DFT results

hexagonal tantalum disilicide (0001) (thickness t = 10.9 Å) was studied in PBE, where its DOS within ~0.2 eV of E_F equals 0.680 states/eV per atom.
The (110) surface of L10 NiCu (P4/mmm) (5.2 Å film) was studied in PBEsol, where its DOS within ~0.2 eV of E_F equals 1.743 states/eV per atom.
Si₄TiV (010) (#38) (thickness t = 5.2 Å) was studied in PBEsol, where its DOS within ~0.2 eV of E_F equals 0.725 states/eV per atom.
Co₂Si₂Zr (100) (#139) (thickness t = 5.6 Å) was studied in PBE, where its DOS within ~0.2 eV of E_F equals 1.095 states/eV per atom.
AsBrCuZn (#160) was studied in r²SCAN, where its DOS within ~0.2 eV of E_F equals 0.235 states/eV per atom and its mean Fermi velocity ⟨v_F⟩ equals 7.048 10⁵ m/s.
Within PBEsol, the (110) surface of YSc2N3 (I4/mmm) (9.3 Å film) is found to have a DOS within ~0.2 eV of E_F of 0.016 states/eV per atom.
Within PBEsol, CoCu (#187) is found to have a DOS within ~0.2 eV of E_F of 1.052 states/eV per atom, a mean Fermi velocity ⟨v_F⟩ of 3.089 10⁵ m/s, a spin polarization ratio near the Fermi energy of -67.16 % and a highest spin magnetic moment among all atomic sites of 1.598 Bohr magnetons.
Within PBEsol, Mo₂NbW (#35) is found to have a DOS within ~0.2 eV of E_F of 0.479 states/eV per atom and a mean Fermi velocity ⟨v_F⟩ of 6.906 10⁵ m/s.
Within r²SCAN+SOC, Os₂Si₂Th (100) (#139) (thickness t = 8.4 Å) is found to have a DOS within ~0.2 eV of E_F of 0.623 states/eV per atom.
A free-standing 2D crystal of niobium(IV) oxide (#194) (N = 4 layers) was studied in PBE+D3(BJ), where its DOS within ~0.2 eV of E_F equals 0.720 states/eV per atom.
Si₂TaTi (100) (#71) (thickness t = 7.1 Å) was studied in WC (remark: doubtful), where its DOS within ~0.2 eV of E_F equals 0.681 states/eV per atom.
Within PBE+D3(BJ), a free-standing 2D crystal of PdS₅SeTa₂ (#8) (layer count 1) (remark: doubtful: the k-mesh, or the interpolation on it, may be too coarse) is found to have a DOS within ~0.2 eV of E_F of 0.145 states/eV per atom.